DFT results

| Crystal | System | Theory | Remark | Result |
|---|---|---|---|---|
| H* on Br-precovered, Si-terminated tetragonal MoSi2(112) (6.5 Br/nm²) | 1.24 nm² cell | rev-vdW-DF2 | this method missed its lab check on clean surfaces; the surface itself rearranges; the layer has a lower arrangement that the search missed | formation energy with H2(g) as the reference state -0.18 eV; ΔE_ads relative to the clean surface (positive = weaker adsorption) 0.35 eV |
| interstitial H near the interface of HfO2/SiO2 on Si0.75Ge0.25(001) strained to Si | 1.3 Å into the amorphous SiO2 from interface 1, the upper (001) face of Si0.75Ge0.25 against SiO2, bonded to 1 Si at charge +1, bonded to 1 Si at charge -1, Fermi level at the VBM of Si0.75Ge0.25, against H2 molecules | r2SCAN meta-GGA | one site in one model; its rebonding leaves an atom further out short of a bond; not checked against measurements | formation energy (q = 0) 1.05 eV |
| H atom adsorbed on Ru(10-15) at a H precoverage of 11.8 nm⁻² | 1.69 nm² cell | r²SCAN+rVV10//rev-vdW-DF2 | the same calculation in rev-vdW-DF2 missed its lab check on clean surfaces | formation energy with H2(g) as the reference state -0.47 eV |
| SiHCl2 adsorbed on Si-terminated MnP-type RhSi(011) (axes b < a < c) precovered with 4.4 CH2CHCH2 per nm² | 1.58 nm² cell | rev-vdW-DF2 | this method missed its lab check on clean surfaces; the layer rearranges into a higher form than its reference, and a lower one may exist | ΔE_form with HCl, SiH4 and H2 gases as the energy reference -1.99 eV |
| F on O's site in amorphous In-Ga-Zn oxide (In:Ga:Zn = 3:2:1) | at an O site originally bonded to Ga at 1.87 Å, Zn at 2.04 Å, Zn at 2.09 Å, In at 2.10 Å, Fermi level at the conduction band minimum, against ½F2 and ½O2 | HISS | a learned potential made the glass; not checked against measurements; one site in one model; includes a lasting rearrangement of the glass | defect formation energy, q = +1 -0.41 eV |
| SiH3SiH2 adsorbed on Si-precovered Ir(211) with 3.7 Si atoms per nm² | 1.09 nm² cell | r²SCAN+rVV10//rev-vdW-DF2 | the same calculation in rev-vdW-DF2 missed its lab check on clean surfaces; a pose with a barely broken bond is lower; an adsorbed state may be short-lived | formation energy w.r.t. SiH4(g) + H2(g) -0.91 eV |
| near-interface hydrogen interstitial in a-SiO2/ML-MoS2 | 0.4 Å into the monolayer MoS2 from interface 2, bonded to 1 O at charge +1, bonded to 1 S at charge -1, Fermi level at the VBM of monolayer MoS2, against H2 molecules | r²SCAN+rVV10 | one site in one model; not checked against measurements | formation energy (q = 0) 1.48 eV; formation energy (q = -1) 3.08 eV |
| cyclo[C(CH2)CHCCHCH] on D0₂₃ ZrAl3(110) with Al termination | - | rev-vdW-DF2 | this method missed its lab check | formation energy w.r.t. CH4(g) + H2(g) 6.41 eV |
| dmap adsorbed on Al/Cu-terminated θ-CuAl2(101) | dmap: 1-dimethylamino-2-propoxide | optB88-vdW//rev-vdW-DF2 | the same calculation in rev-vdW-DF2 missed its lab check | reaction energy of formation from gaseous CH4, H2O, NH3 and H2 2.16 eV |
| interstitial oxygen near the interface between amorphous HfO2 and the underlying amorphous InGa3Zn2O8 | 4.1 Å into the amorphous HfO2 from interface 2, bonded to 2 Hf + 1 O at charge 0, bonded to 5 Hf at charge -2, Fermi level at the VBM of amorphous InGa3Zn2O8, against O2 molecules | r2SCAN meta-GGA | one site in one model; not converged with the cell's size; its depth differs with its charge; not checked against measurements | formation energy (q = -2) 2.70 eV |
| interstitial oxygen near the interface between amorphous HfO2 and the underlying amorphous InGaZn4O7 | 2.4 Å into the amorphous HfO2 from interface 1, bonded to 3 Hf + 1 O at charge +2, bonded to 4 Hf at charge -2, Fermi level at the VBM of amorphous InGaZn4O7, against O2 molecules | HSE06 hybrid DFT | one site in one model; includes a wider rearrangement of the stack; the defect moves or rebonds away from this site; not converged with the cell's size; not checked against measurements | formation energy (q = -1) 3.56 eV; formation energy (q = -2) 4.87 eV |
| CH2CC adsorbed on RuAl(110) exposing both Al and Ru atoms | - | optB88-vdW//rev-vdW-DF2 | the same calculation in rev-vdW-DF2 missed its lab check | formation energy w.r.t. CH4(g) + H2(g) 3.54 eV |